Calculated properties

PBE+D3(BJ) run on InGaSe₂ (space group R3m, #160), Inᵢ× defect, (0001) biaxial strain ε = -1.6% (indexed on the ordered crystal's axes), 28 atoms per cell, elemental reference states finished: formation energy = 2.1 eV
r²SCAN+D3(BJ) run on anti-NiAs-type NbN finished: E_f = -1.4 eV atom⁻¹; vs experiment: NbN (phase not stated): formation enthalpy -237.7 kJ/mol (298 K)
GGA-PBEsol run on Li₅NbO₅ (space group C2/m, #12), Pb(Li) defect (site 2 of 3), site fraction 1/15 finished: energy of substitution = 4.5 eV
PET-MAD-S 1.6 (machine-learned potential) run on Ge₅S₂Te₃ (space group Cm, #8), (010) face, 4.0 Å slab finished: specific surface energy = 0.1 J/m^2
DFT-LDA run on BiSbSe₃ (space group R3m, #160), atomically thin sheet, 1-layer-thick film finished: calculated lowest direct bandgap = 1.006 eV
GGA-PBE run on TiTaGe2 (space group Amm2), (010) surface, 8.9 Å film finished: average DOS within approximately ±0.2 eV of the Fermi level = 0.774 states/eV per atom
r2SCAN meta-GGA run on Co9S8 (space group Fm-3m) finished: length of lattice vector a = 9.718 angstrom; vs experiment: a = 9.932 Å (pentlandite type, cubic)
GGA-PBE run on LiNbO2 (space group P63/mmc), (11-20) surface, 7.2 Å film finished: ionization potential = 3.0 eV
GGA-PBE run on In₅AlAs₆ (space group P3m1, #156), V(As)× defect (site 3 of 6), 36-atom supercell, referenced to the pure elements (remark: doubtful: it includes the strain energy of another functional's geometry) finished: formation energy = 3.2 eV
GGA-PBE run on rutile-type SiO₂, (100) face, 4.2 Å slab finished: CBM depth below vacuum = 4.3 eV; vs experiment: SiO2 (phase not stated): electron affinity 0.9 eV
HSE06 hybrid DFT run on Cd₃HgTe₂S₂ (space group Cm, #8) (remark: doubtful: it includes the strain energy of another functional's geometry) finished: ΔH_mix relative to Cd₃HgTe₄ (Cm) and Cd₃HgS₄ (Cm) = 53.02 meV atom⁻¹
HSE06@PBE run on CsKF₂ (space group P4/mmm, #123), (110) face, 5.8 Å slab finished: calculated lowest direct bandgap = 6.157 eV
rVV10 run on chalcopyrite CuInSe₂ (space group I4̄2d, #122) finished: calculated band gap = 0.0 eV; vs experiment: band gap 1.04 eV (chalcopyrite, 300 K)
PBE+rVV10L run on MgSc₄CdAl₂ (space group R3̄m, #166), Sc(Cd)× defect, 32-atom simulation cell finished: average DOS within approximately ±0.4 eV of the Fermi level = 0.827 states/eV per atom
GGA-PBE run on GeSi₅N₈ (space group I4̄, #82), B(Si) defect (site 1 of 2), site fraction 1/10 finished: calculated widest band gap in the vicinity of the Fermi level = 3.630 eV, calculated ε(lowest unoccupied) − ε(highest occupied) = 0.000 eV
GGA-PBE run on Rh2S3, (0001) film, about 8 Å thick, with In for the outermost Rh finished: ⟨dNN⟩ = 2.354 angstrom, separation of the outermost nuclei along the surface normal = 5.622 angstrom, nearest-neighbour distance from a substitution site to the rest of the slab = 2.445 angstrom